{"formula": "monocalcium phosphate (CaH₄P₂O₈)", "sg": "P1̄", "xc": "r2SCAN+rVV10", "formation energy [eV per atom]": -2.12, "lab value": "formation enthalpy -744 kcal/mol, or -2.15 eV/atom"}